We ran PBE+D3(BJ) on orthorhombic AlB3Ga2N6 (Amm2) (under 1.5 GPa) and found that its distance from Al to its farthest first-shell neighbor is 1.717 Å and its relative volume variation is -4.347 %.
When AlB7N6P2 (Pm) (at 1.5 GPa) is calculated with PBE+D3(BJ), the distance from Al to its farthest first-shell neighbor is 2.694 Å and the relative volume variation is -4.972 %.
When eta2-AlCu (C2/m) (+2.4% equibiaxial strain in (100)) is calculated with PBE, the distance from Al to its farthest first-shell neighbor is 3.119 Å and the lattice strain Δd/d0 of the (100) planes is -1.445 %.
We ran PBE on monoclinic Al2Mg3N4 (C2/c) (+3% equibiaxial strain in (100)) and found that its distance from Al to its farthest first-shell neighbor is 1.956 Å and its lattice strain Δd/d0 of the (100) planes is -3.185 %.
We ran PBE on Ga3AlO6 (Cm) (-1.2% uniaxial strain along [010]) and found that its distance from Al to its farthest first-shell neighbor is 1.824 Å and its mean strain normal to the load axis is 0.333 %.
We ran PBE on Zn6GaAl3O12 (Cm) (+1% uniaxial strain along [001]) and found that its distance from Al to its farthest first-shell neighbor is 2.072 Å and its mean strain normal to the load axis is -0.364 %.
We ran PBE on monoclinic AlGa2N3 (Cm) (-0.75% equibiaxial strain in (001)) and found that its distance from Al to its farthest first-shell neighbor is 1.918 Å and its lattice strain Δd/d0 of the (001) planes is 0.524 %.
When orthorhombic Al4AsP2Sb (Pmm2) (under uniaxial strain of +1% in the [100] direction) is calculated with PBE, the distance from Al to its farthest first-shell neighbor is 2.640 Å and the mean strain normal to the load axis is -0.245 %.
When orthorhombic AlAsNi2 (Pmc2_1) (+2% equibiaxial strain in (100)) is calculated with PBEsol, the distance from Al to its farthest first-shell neighbor is 2.517 Å and the lattice strain Δd/d0 of the (100) planes is -2.323 %.
When orthorhombic Al2N4ScY (Cmmm) (under 12 GPa) is calculated with PBE, the distance from Al to its farthest first-shell neighbor is 2.196 Å and the relative volume variation is -5.411 %.
When orthorhombic ordered Ga0.75Al0.25As (Amm2) is calculated with PBE, the distance from Al to its farthest first-shell neighbor is 2.484 Å.
We ran PBE on Ga4AlP5 (Imm2) and found that its distance from Al to its farthest first-shell neighbor is 2.380 Å.